Simulation summary

PBEsol ΔSCF on r2SCAN+rVV10 geometries gives a C atom (bonded to 3 H and Al; one of 2 alike) of intact adsorbed AlMe2Cl on F-terminated Si(100)-(2×1) (one F per dimer atom) (surface coverage 0.85 nm⁻²) (remark: its lab check passed, but had no case like this; at best metastable, as a reacted form is lower) an E_B(C 1s) (adsorbate-free surface E_vac = 0, calibrated to one experimental line) of 289.14 eV.

r2SCAN+rVV10 + harmonic transition-state theory on rescaled r2SCAN geometries and vibrations gives diffusion of interstitial B in tetragonal Ru2Al3 intermetallic (I4/mmm) (slowest direction, parallel to [001]) (remark: not checked against measurements) a log₁₀ D (D in m²/s) at 100 °C of -35.8, a log₁₀ D (D in m²/s) at 400 °C of -22.3, a log₁₀ D (D in m²/s) at 800 °C of -16.0, an effective activation energy of diffusivity, −k_B d(ln D)/d(1/T), at 400 °C of 2.25 eV and a base-10 logarithm of the Arrhenius prefactor for diffusion in m²/s at 400 °C of -5.5.